DFT results

## a free-standing (100) film of 6 cation layers cut from monoclinic (P21/c) ZrO2, with 1 × (O replaced by 2 F) on each face per 28 Å² cell
r2SCAN+rVV10 results
remark: not checked against measurements
ECN of cation layer 1 from each surface, averaged over the two sides: 5.6
ECN of cation layer 2 from each surface, averaged over the two sides: 6.7
ECN of cation layer 3 from each surface, averaged over the two sides: 6.7

## free-standing (101) slab of tetragonal (P42/nmc) Hf$_{0.5}$Zr$_{0.5}$O$_2$ with 8 cation layers, indices based on a 3.6 × 3.6 × 5.2 Å unit cell, layered Hf/Zr ordering, bare surfaces
r2SCAN+rVV10 results
remark: not checked against measurements
ECN of cation layer 1 from each surface, averaged over the two sides: 6.1
ECN of cation layer 2 from each surface, averaged over the two sides: 7.0
ECN of cation layer 3 from each surface, averaged over the two sides: 6.8
ECN of cation layer 4 from each surface, averaged over the two sides: 6.8

## free-standing (100) slab of tetragonal (P42/nmc) HfO$_2$ with 8 cation layers, indexing cell: 3.6 × 3.6 × 5.2 Å, in-plane lattice: relaxed, reference area: as cut, surfaces: bare
r2SCAN+rVV10 results
remark: not checked against measurements; the film left that phase as it relaxed, and what it became depends on the search
ECN of cation layer 1 from each surface, averaged over the two sides: 5.9
ECN of cation layer 2 from each surface, averaged over the two sides: 6.7
ECN of cation layer 3 from each surface, averaged over the two sides: 6.6
ECN of cation layer 4 from each surface, averaged over the two sides: 6.6